compound & symmetry & system & theory & result \\
\hline
tetragonal CoNi2Ga & P4/mmm & - & r²SCAN+SOC & density of electronic states g(E) within roughly 0.2 eV on either side of the Fermi level 0.586 states/eV per atom; maximum spin magnetic moment on a single atom 1.777 Bohr magnetons; maximum on-site orbital magnetic moment (absolute value) 0.077 Bohr magnetons \\
1T-MoTe2 & - & - & rVV10 & density of electronic states g(E) within roughly 0.2 eV on either side of the Fermi level 0.471 states/eV per atom; avg. Fermi velocity v_F 3.205 10⁵ m/s \\
Ti3S2Se4 & P3m1 & +0.5% biaxial strain in the (0001) plane & r²SCAN & density of electronic states g(E) within roughly 0.2 eV on either side of the Fermi level 0.192 states/eV per atom \\
hexagonal TiAuIn & P6_3/mmc & - & LDA & density of electronic states g(E) within roughly 0.2 eV on either side of the Fermi level 0.926 states/eV per atom \\
Ru5Ge2Si3 & P4/mmm & - & MVS & density of electronic states g(E) within roughly 0.2 eV on either side of the Fermi level 0.148 states/eV per atom \\
NiAs-type ScTe & P6_3/mmc & uniaxial ε_[11-20] = +3%, ε_⊥ = 0 & optB86b-vdW & density of electronic states g(E) within roughly 0.2 eV on either side of the Fermi level 0.907 states/eV per atom \\
1T-TiTe2 & P-3m1 & +1.5% uniaxial strain along [1-100] & HSE06+D3(BJ) & density of electronic states g(E) within roughly 0.2 eV on either side of the Fermi level 0.321 states/eV per atom; avg. Fermi velocity v_F 5.238 10⁵ m/s; energy relative to the unstrained structure 1.670 meV atom⁻¹; uniaxial stress (tension positive) 1.457 GPa \\
trigonal IrAgCu2Al4 & P3m1 & - & AM05 & density of electronic states g(E) within roughly 0.2 eV on either side of the Fermi level 0.236 states/eV per atom \\
Sc2AlGa & P4/mmm & - & rev-vdW-DF2 & density of electronic states g(E) within roughly 0.2 eV on either side of the Fermi level 0.429 states/eV per atom; avg. Fermi velocity v_F 3.835 10⁵ m/s \\
tetragonal MnPtCu2 & I4/mmm & - & HSE06 & density of electronic states g(E) within roughly 0.2 eV on either side of the Fermi level 0.269 states/eV per atom; spin polarization near E_F -24.64 %; G_Hill 56.31 GPa; aggregate Young's modulus Y (VRH) 149.0 GPa; C11 187.8 GPa; C12 120.2 GPa \\
cubic Mn8CN & Fm-3m & - & TPSS & density of electronic states g(E) within roughly 0.2 eV on either side of the Fermi level 0.866 states/eV per atom; spin polarization near E_F -13.44 %; maximum spin magnetic moment on a single atom 3.738 Bohr magnetons \\
Ni3CuSn2 & P6/mmm & - & rSCAN & density of electronic states g(E) within roughly 0.2 eV on either side of the Fermi level 0.479 states/eV per atom \\